Ti(OiPr)4 adsorbed on bare Ru(0001), coverage 0.63 per nm², intact | rev-vdW-DF2 | shortest O(adsorbate)-Ru(surface) bond length 2.15 Å